According to LDA, a Co dopant on a Sn site (Co_Sn) in rocksalt tin selenide (1 out of 16) (remark: doubtful: it includes the strain energy of another functional's geometry) has a substitution energy of 3.13 eV. According to LDA, VMo (Pmmn) has a density of states within about 0.4 eV of the Fermi level of 0.820 states/eV per atom. According to AM05, neutral interstitial H (H_i) in AuCu7Sn8 (P2/m) (32-site supercell) has a density of states within about 0.4 eV of the Fermi level of 0.330 states/eV per atom. At the r²SCAN+D3(BJ) level, a nanosheet of Hf2S3Te (C2/m) (thickness 1 layer) shows a formation energy of -1.57 eV per atom.